Simulation summary

InP (F-43m) with Ti on 3.12% of the In sites (6.1×10²⁰ cm⁻³), periodic array of neutral dopants, at the undoped r2SCAN+rVV10 lattice, site symmetry -42m, no spin-orbit coupling by LAK on r2SCAN geometries (remark: not checked against measurements; another form is close in energy, and other methods may prefer it) -> mean energy of the minority-spin Ti d level in the conduction band above the valence band edge 2.39 eV, lowest energy of the minority-spin Ti d-like level lying in the conduction band, measured from the valence-band maximum 1.94 eV, top of the minority-spin Ti d level in the conduction band above the valence band edge 3.08 eV, electron filling of the minority-spin titanium d level within the conduction band 0.0 %, localisation on Ti of the minority-spin Ti d level resonant in the conduction band 55 %
bare AlN(11-20), reaction Zn(C2H5)2(g) → ZnC2H5* + C2H5* (dissociative adsorption; ZnC2H5 goes to the N atom and C2H5 to the Al atom) at two bonded surface atoms (bare Al and bare N), slab area 1.07 nm² per cell by r2SCAN+rVV10 (remark: the path is probably at a poor site) -> ZPE correction to the reaction energy, separated reactants to product -0.01 eV
clean (-111)-oriented monoclinic HfO2 surface, C atom (bonded to 3 H and O) of intact adsorbed SiMe3(OMe), adsorbate coverage of 0.76 per nm² by r2SCAN ΔSCF on r2SCAN+rVV10 geometries (remark: its lab check passed, but had no case like this) -> C 1s binding energy (referenced to the vacuum level of the adsorbate-free surface, calibrated to one measured line) 292.02 eV
B on Ge's site near the interface of GeO2 on Ge(001), 3.6 Å into the Ge from interface 1 by TASK (remark: one site in one model; shallow levels aren't counted) -> charge state stable for all Fermi levels in the Ge band gap -1 e
elementary step Ti(CH3CH(CH3)O)4* → Ti(CH3CH(CH3)O)3* + CH3CH(CH3)O* on an H-precovered (13.2 nm⁻²) Si-terminated C54-TiSi2(111) slab, cell cross-section 1.82 nm^2 by rev-vdW-DF2 (remark: this method missed its lab check on clean surfaces' barriers; the surface itself rearranges; the layer has a lower arrangement that the search missed; the saddle has no imaginary mode on a rigid slab; the search may have missed a lower arrangement of the layer; may include a further rebuilding of the surface) -> activation energy from the adsorbed reactant 1.46 eV
amorphous SiO2 with a monoclinic HfO2(001) overlayer, O atom (bonded to 3 Si at 1.73 to 1.89 Å; 5.3 Å from the defect's centre; 2.9 Å into the amorphous SiO2 from the interface) at an O vacancy (charge +2; 3.4 Å into the amorphous SiO2 from the interface) in a stack by r2SCAN ΔSCF on HSE06 geometries (remark: atoms' shifts narrowly missed their lab check; one small model of the interface; atoms move off their sites; includes this model's interface dipole) -> shift in the oxygen 1s binding energy from its average in the interior of the monoclinic HfO2 in the structure without the defect 4.37 eV
Nb3Al (triniobium aluminide) [Pm-3n], free-standing 0.49 nm thick (111) film, thickness 7 atomic layers, two Al-terminated surfaces, T = 300 K, I ∥ [10-1] by PBEsol + non-self-consistent spin-orbit coupling on rescaled r2SCAN geometries (remark: not checked against measurements; very sensitive to the Fermi level) -> Sharvin conductance per unit width with EF shifted by -0.2 eV 3.90 G₀/nm, Sharvin conductance per unit width with EF shifted by -0.1 eV 4.12 G₀/nm, Sharvin conductance per unit width with EF shifted by +0.1 eV 2.16 G₀/nm, Sharvin conductance per unit width with EF shifted by +0.2 eV 2.49 G₀/nm
a single Co adatom on Ta(110) with Au in a quarter of its top layer by RPBE (remark: the same calculation in r2SCAN+rVV10 missed its lab check on metal adatoms; the added element's arrangement is assumed) -> energy change on adsorbing an isolated atom on the surface (negative if bound) -3.944 eV
N2 on Ir(111) at an initial Cp coverage of 1.9 nm⁻², cell cross-section 1.61 nm^2 by optB88-vdW//rev-vdW-DF2 (remark: the same calculation in rev-vdW-DF2 missed its lab check on clean surfaces; the layer has a lower arrangement that the search missed) -> adsorbate binding energy (negative = attractive) -0.59 eV
clean (110) surface of molybdenum, band of the Mo-N stretch of N bonded to two C and two Mo (mixed with the skeletal bend at N bonded to two C and two Mo; one mode per cell) at the reacting site after the step NMe2* → MeN=CH2* + H* (earlier: NMe2 is adsorbed alone), supercell cross-section 1.1 nm² by PBEsol (remark: such values missed their lab check in r2SCAN+rVV10; the product may have lower forms) -> harmonic vibrational frequency 432 cm-1
luzonite Ga0.75Al0.25As [P-43m], W_Ga, chemically ordered alloy by r2SCAN with HSE06 band edges (remark: such peaks were too low in GaN) -> photoluminescence peak energy for radiative recombination of a valence-band hole with the defect in charge state 0 0.92 eV
6-layer WSe2 in AbA BcB CaC BcB AbA BcB stacking, stacking sequence read from the bottom up, capital letters denote anions by LDA (remark: not checked against measurements) -> lattice parameter fixed to that of the isolated monolayer 3.252 Å, potential step ΔV (upper minus lower vacuum) -68.3 mV, 2D polarization Pz (+z upward, normal to the layers) -0.605 pC/m
first intermediate in the aqueous cleavage of the B-N bond of B(NH2)(OH)-NHB(NH2)2 (a cluster model of boron nitride) by HF, 3 further explicit waters, etchant at 1 mol/L, associative path; at this point: adduct by ωB97M-V/SMD//B3LYP-D4 -> B(central)–N(leaving) Wiberg index 0.84, q_IAO(central B) 0.90 e, IAO partial charge of the leaving nitrogen atom -0.87 e, Wiberg bond index (WBI) for the new B-F bond 0.68
RhH(CO)3 + CH3CH2I → RhH(C2H5)I(CO)3 (gas phase, oxidative addition) by transition-state theory with Eckart tunneling on PW6B95-D3(BJ)//ωB97X-D3(BJ) (remark: the same calculation in ωB97M-V missed its lab check on rates; may be far slower at low pressure; backside and radical paths weren't searched) -> log10 of the bimolecular rate constant in cm³/(molecule·s) at 100 °C (high-pressure limit) -31.1, log10 of the bimolecular rate constant in cm³/(molecule·s) at 200 °C (high-pressure limit) -27.7, log10 of the bimolecular rate constant in cm³/(molecule·s) at 300 °C (high-pressure limit) -25.5, log10 of the bimolecular rate constant in cm³/(molecule·s) at 400 °C (high-pressure limit) -24.0
amorphous Ga-Zn oxide (Ga:Zn = 1:2), Ga atom (neighbours O at 1.83, 1.88 and 1.89 Å; H at 1.62 Å; nearest metal Zn at 2.82 Å; 1.62 Å from the defect) at an O vacancy holding one H (charge -1; as H on metal; the missing O was bonded to 1 Ga and 3 Zn; nearest metals Ga at 1.8 Å, Zn at 2.1 Å, Zn at 2.2 Å, Zn at 2.8 Å and Zn at 3.2 Å) by r2SCAN (remark: such values missed their lab check; a learned potential made the glass; metals trap two of the electrons, and in HSE06 such forms are almost never as stable as charge +1) -> C_Q(⁷¹Ga) 14.1 MHz, EFG tensor asymmetry 0.41
Ge(OH)3-OSiH3 + H3O⁺ acid hydrolysis reaction (aqueous, Ge-O cleavage, SiGe oxide cluster model), with 1 more explicit water and 1 M etchant, adduct-forming associative path by DLPNO-CCSD(T)/CBS//B3LYP-D4 plus ωB97M-V/SMD solvation (remark: this method missed its lab check; with so few waters the separated reactants lie too high, so the etchant seems too reactive) -> G_rel of the reactant complex (RC) at 25 °C, with the infinitely separated reactants set to zero 25.6 kJ/mol, free energy of intermediate 1 (adduct) at 25 °C with respect to the separated reactants 65.0 kJ/mol, second-intermediate free energy referenced to the free reactants (adduct, 25 °C) 48.0 kJ/mol, ΔG(TS3, Ge–O cleavage + H transfer) vs. separated reactants at 25 °C 55.0 kJ/mol, product-complex free energy at 25 °C, referenced to the free reactants 40.0 kJ/mol
added P atom in a-Ti47N33O20, initial guess: largest voids, structure relaxed, mean across sites by r2SCAN (remark: a learned potential made the glass) -> Bader charge of P at its equilibrium site -1.38 e, Bader atomic volume of P in the relaxed resting position 22.2 Å^3, on-site magnetic moment of phosphorus in its relaxed configuration 0 μ_B, nearest-neighbour distance from P at its equilibrium position 2.37 Å
zinc-blende indium phosphide, Be_In-V_P associate, ground-state structure at each charge state q by DD-r2SCAN -> minimum eigenvalue of the elastic dipole tensor P(q = +2), electron chemical potential at the VBM (positive for a defect that expands the host) 0.3 eV, middle eigenvalue of the elastic dipole tensor, charge state +2, EF at the valence band maximum (positive for lattice expansion) 0.3 eV, P1 in the +2 charge state for EF = Ev (elastic dipole principal values ordered P1 ≥ P2 ≥ P3, positive for dilatation of the crystal) 4.2 eV
wurtzite GaN [P63mc], Li on Ga's site next to S on N's site, in its lowest form at each charge by HSEsol (remark: not checked against measurements) -> ΔV_rel (q = -1, EF = EV) 10.4 Å^3, relaxation volume in charge state -1 with the Fermi level at the conduction band minimum 4.5 Å^3, linear strain dependence of the formation energy under in-plane biaxial tension on (001), defect charge -1, Fermi level pinned at the valence band edge -171 meV/%, strain sensitivity of the defect formation energy under [100] uniaxial tensile stress, signed minimum over orientations (q = -1, Fermi level at VBM) -63 meV/%, formation energy change per unit tensile strain under [100] uniaxial stress, highest value over orientations, q = -1, EF at the valence band maximum -54 meV/%
α-cristobalite SiO2(101) with 4.9 single silanols per nm², reaction O-SiH2(NHtBu)* + iPrOH → O-SiH2(OiPr)* + tBuNH2 (co-reactant's ligand exchange; following O-H* + SiH2(NHtBu)2 → O-SiH2(NHtBu)* + tBuNH2; the grafted Si is bonded to one O of the surface), 1.63 nm² cell by HSE06-D3(BJ)//r2SCAN+rVV10 with a ωB97M-V cluster correction (remark: r2SCAN+rVV10 missed its lab check on barriers; a higher saddle may lie on the way; the by-product is still bonded) -> reverse activation energy relative to the adsorbed products 0.24 eV
amorphous gallium-zinc oxide (1:5 Ga:Zn), Zn atom (bonded to 5 O; 3.60 Å from the defect) at an O vacancy holding one H (charge +1; as H on metal; the missing O was bonded to 4 Zn; nearest metals Zn at 1.9 Å, Zn at 2.0 Å, Zn at 2.0 Å, Zn at 2.4 Å and Zn at 3.1 Å) by HSE06 on r2SCAN geometries (remark: such values missed their lab check; a learned potential made the glass) -> C_Q(⁶⁷Zn) 18.4 MHz
Si2H6 adsorbed on Si-terminated TaSi2(10-12) precovered with 9.2 Cl per nm², 1.53 nm² cell by rev-vdW-DF2 (remark: this method missed its lab check on clean surfaces; the surface itself rearranges; the layer rearranges into a lower form than its reference; it may split as it lands; an adsorbate has partly split; may include a further rebuilding of the surface; the layer is metastable; it binds differently on the clean surface) -> shift in adsorption energy vs. the clean surface (positive if weaker) 1.13 eV
a Si dangling bond (backed by two Si and one Ge) near the interface of HfO2/SiO2 on Si0.75Ge0.25(001) strained to Si, 0.4 Å into the Si0.75Ge0.25 from interface 1, the upper (001) face of Si0.75Ge0.25 against SiO2, total charge -1, reaction: Si-H → H in one of that atom's back bonds by HISS + transition-state theory with a kT/h prefactor (remark: one path at one site in one model; the bonds that change differ from those named; the same calculation in HSE06 missed its lab check) -> log10 kr (s⁻¹, ZPE-corrected, T = 125 °C) 8.7, log10 kr (s⁻¹, ZPE-corrected, T = 400 °C) 10.6
the aqueous oxidation of the Si-P bond of Si(OH)3-PH2 (a cluster model of phosphorus-doped silicon) by H2O2, 3 further explicit waters, etchant at 1 mol/L, multistep oxidation by r2SCAN-D4/SMD//B3LYP-D4 (remark: this method missed its lab check; a lower path may exist) -> largest free energy barrier at 25 °C measured from the reactants or any preceding minimum 68.3 kJ/mol, log10 of the reaction rate per bond in 1/s from the Eyring equation at 25 °C with 1 M etchant 0.8